[DFT (LDA)] orthorhombic Co₅Fe₃ [Cmmm]: net magnetic moment = 1.98 μB per atom
[DFT (r2SCAN)] cubic Pt₇Al [Fm-3m], uniaxially strained by +2% along [111] (remark: doubtful: the average over energy may be far from the value at the Fermi level itself, and can even change the other way): density of states within about 0.2 eV of the Fermi level = 1.020 states/eV per atom